perovskite-phase BaTiO3 with 1 scandium substituted for titanium and 1 hydrogen interstitial for every 8 formula units, most favorable arrangement found, cell and ions relaxed, space group P1, referred to pseudo-cubic axes a ≤ b ≤ c by LDA (remark: not checked against measurements; the cell is polar, so this may be a frozen ferroelectric's response; includes local shifts around the defects) => ionic dipole moment per unit volume from formal charges 14.1 μC/cm²